Computed values

## ordered Al0.8In0.2P0.6Sb0.4 (#44)
DFT (r2SCAN) results
enthalpy of formation: -0.4 eV/atom

## Sb2SSeTe (#8), two-dimensional crystal, layer count 1
DFT (LDA) results
remark: doubtful: it includes the strain energy of another functional's geometry
enthalpy of formation: -0.1 eV/atom

## Ni4Sc8Zn3Li (#139)
PET-OMat-S (machine-learned potential) results
enthalpy of formation: -0.4 eV/atom

## Ni5CoNb5Ti (#44)
PET-OMat-S (machine-learned potential) results
enthalpy of formation: -0.2 eV/atom

## Ba4Pd8As4Bi3Sb (Amm2)
PET-OMat-S (machine-learned potential) results
enthalpy of formation: -0.7 eV/atom

## AlFe2 (#139)
N12 results
remark: doubtful: it includes the strain energy of another functional's geometry
enthalpy of formation: -0.2 eV/atom

## MgZnSe2 (I-42d)
OFR2 results
remark: doubtful: it includes the strain energy of another functional's geometry
enthalpy of formation: -1.0 eV/atom

## ordered Mg0.5Cd0.5Se0.25Te0.75 (#38)
DFT (LDA) results
enthalpy of formation: -0.6 eV/atom

## Ga3Ag3Ca (#11)
vdW-DF-C09 results
remark: doubtful: it includes the strain energy of another functional's geometry
enthalpy of formation: -0.3 eV/atom

## Sc4TiN4 (I4/m)
OFR2 results
remark: doubtful: it includes the strain energy of another functional's geometry
enthalpy of formation: -1.9 eV/atom

## ordered CaZn0.5Cd0.5As0.5P0.5 (#6)
DFT (PBEsol) results
enthalpy of formation: -0.7 eV/atom

## Fe5Sb2As2 (#44)
PET-OMat-S (machine-learned potential) results
enthalpy of formation: 0.0 eV/atom

## AlGeO3 (P-31m)
hybrid DFT (HSE06) results
enthalpy of formation: -2.4 eV/atom

## Sr5N2S2 (#12)
PET-OMAD-S (machine-learned potential) results
enthalpy of formation: -1.3 eV/atom

## Rb4ZnCdPbSn (Cm)
DFT (PBEsol) results
enthalpy of formation: -0.1 eV/atom

## Hf4C3 (R-3m)
DFT (r2SCAN) results
enthalpy of formation: -1.0 eV/atom